First-principles data

Ge3Si3N8 (R-3m) | PBE | reciprocal of the direction-averaged inverse hole effective mass 0.837 m₀
Zr2S3Se (P3m1) | PBEsol | reciprocal of the direction-averaged inverse hole effective mass 0.284 m₀